Q: What does GGA-PBE give for Sn replacing Sb in trigonal As₂In₃Sb (space group P3m1) (1/4 substitution) (remark: doubtful: it includes the strain energy of another functional's geometry)?
A: The substitution energy is 0.64 eV.